Calculated properties

Crystal, Functional, Remark, Result
O₂ on Os(0001) with 3/8 ML of preadsorbed O away from the pair, the mean of r2SCAN and BEEF-vdW, -, "barrier to O₂ dissociation 0.00 eV; E_ads(O₂, dissociative) -3.76 eV; initial work function before O₂ adsorbs 5.70 eV"
O₂ on Pt(111) precovered with 1/4 ML O, the mean of r2SCAN and BEEF-vdW, a saddle wasn't confirmed, "barrier to O₂ dissociation 0.55 eV; E_ads(O₂, dissociative) -0.81 eV; initial work function before O₂ adsorbs 5.94 eV"
O₂ on a clean Pt monolayer on Ru(0001), r2SCAN (VASP), -, "barrier to O₂ dissociation 0.65 eV; E_ads(O₂, dissociative) -0.81 eV; initial work function before O₂ adsorbs 5.47 eV"
O₂ on Rh(111) subjected to -2% strain in the presence of 3/4 ML of O adatoms, HSE06 (VASP), -, "barrier to O₂ dissociation 1.31 eV; E_ads(O₂, dissociative) -0.27 eV; initial work function before O₂ adsorbs 7.03 eV"
O₂ on Re(0001) precovered with 1/4 ML O, r2SCAN (VASP), -, "barrier to O₂ dissociation 0.00 eV; E_ads(O₂, dissociative) -7.18 eV"
O₂ on Ru(0001) subjected to +2% strain in the presence of 1/2 ML of O adatoms, "r2SCAN (our DFT code, free layers: 2, k points: 12, layers: 6)", -, "barrier to O₂ dissociation 0.00 eV; E_ads(O₂, dissociative) -4.04 eV; initial work function before O₂ adsorbs 5.77 eV"
O₂ on Rh_ML/Ir(111) (θ_O = 3/4 ML), HSE06 (our DFT code), -, "barrier to O₂ dissociation 1.8 eV; E_ads(O₂, dissociative) -2.00 eV; initial work function before O₂ adsorbs 7.09 eV"
O₂ on Ta(110) precovered with 3/4 ML O, BEEF-vdW (VASP), -, "barrier to O₂ dissociation 0.00 eV; E_ads(O₂, dissociative) -7.22 eV; initial work function before O₂ adsorbs 5.64 eV"